{"compound": "Ti3NbCN3", "space_group": "P4/mmm", "method": "GFN1-xTB (tight binding)", "frequency of the lowest Γ-point optical mode (negative values denote imaginary frequencies) [cm-1]": 174.3}
{"compound": "KCuTe", "space_group": "P-6m2", "method": "PET-OMat-S (machine-learned potential)", "frequency of the lowest Γ-point optical mode (negative values denote imaginary frequencies) [cm-1]": 80.20}
{"compound": "RbLiCaTe2", "space_group": "I-4m2", "method": "PET-OMAD-S (machine-learned potential)", "frequency of the lowest Γ-point optical mode (negative values denote imaginary frequencies) [cm-1]": 34.93}
{"compound": "TiNbAl", "space_group": "P63/mmc", "system": "+2.4% [11-20]/[1-100] shear strain", "method": "GGA-PBEsol", "frequency of the lowest Γ-point optical mode (negative values denote imaginary frequencies) [cm-1]": 116.1}
{"compound": "FeC2N2S2", "space_group": "C2/m", "system": "+1.5% uniaxial strain along [100]", "method": "rVV10", "remark": "not the ground state", "frequency of the lowest Γ-point optical mode (negative values denote imaginary frequencies) [cm-1]": 120.7}
{"compound": "Si4Ge3Sn", "space_group": "R3m", "method": "PET-OMat-S (machine-learned potential)", "frequency of the lowest Γ-point optical mode (negative values denote imaginary frequencies) [cm-1]": 43.95}
{"compound": "ZnGeO3", "space_group": "Amm2", "method": "r²SCAN", "frequency of the lowest Γ-point optical mode (negative values denote imaginary frequencies) [cm-1]": 48.95}
{"compound": "ilmenite NiTiO3", "space_group": "R-3", "system": "ε = +4.5% along [1-100], all other strain components zero", "method": "HSE", "remark": "not the ground state", "frequency of the lowest Γ-point optical mode (negative values denote imaginary frequencies) [cm-1]": 171.7}